DFT results

## Mg6Se8Ti (Fm-3m, no. 225)
PBEsol+U results
bulk modulus: 56 GPa

## TaTiW6 (P4/mmm, no. 123)
GGA-PBEsol results
bulk modulus: 280 GPa

## Ag3HfZr2 (I4/mmm, no. 139)
PET-OMAD-S (machine-learned potential) results
bulk modulus: 109 GPa

## CuTi2V3 (R-3m, no. 166)
HSEsol results
bulk modulus: 178 GPa

## Ir2Mo5Ti (P-4m2, no. 115)
MACE-MPA-0 (machine-learned potential) results
bulk modulus: 237 GPa

## Al3Nb2Ru (P6_3/mmc, no. 194)
r²SCAN results
bulk modulus: 179 GPa

## Sc5Sn4 (C2/m, no. 12)
r²SCAN results
bulk modulus: 72 GPa

## Cu2Mg4Pd (R-3m, no. 166)
r²SCAN results
bulk modulus: 66 GPa